Computed values

WSi2C3 (Cmc21) / r²SCAN / volume: 11 Å³/atom
Y4CoCuPd (P2/m) / r²SCAN / elastic Debye temperature: 249.7 K
Lu (P63/mmc), +1.5% uniaxial strain along [11-20], other dimensions held / r²SCAN / density of states within about 0.2 eV of the Fermi level: 1.655 states/eV per atom / mean Fermi velocity: 3.021 10⁵ m/s / energy relative to the unstrained cell: 1.956 meV/atom / uniaxial stress, positive in tension: 1.358 GPa
W2GaC (R-3m) / r2SCAN-L / volume: 13 Å³/atom
PtCuAl3 (Imm2) / PET-OMat-S (machine-learned potential) / volume: 15 Å³/atom
KMnVF6 (P312) / SCAN0 / largest spin moment on one atom: 4.667 μB
LiLa2FeO6 (R-3), ε_[0001] = -1.5%, uniaxial / r²SCAN (remark: not the ground state) / net moment: 0.3 μB/atom
Ba2ZnAl (Imm2) / HSE12s+SOC / calculated band gap: 0.0 eV
ordered WS1.5Se0.5 (R3m), biaxial ε∥ = -3.6%, (0001) plane / HSE06+D3(BJ) / calculated band gap: 1.5 eV
KBaP (F-43m), biaxial ε∥ = +1.2%, (110) plane / PET-MAD-S 1.6 (machine-learned potential) / volume: 37 Å³/atom
RuO4 (C2/c), at 2 GPa / rev-vdW-DF2 / mean electron mass: 2.58 m_e
Hf3SSe3Te2 (Cm) / r2SCAN+rVV10 / density of states within about 0.2 eV of the Fermi level: 0.069 states/eV per atom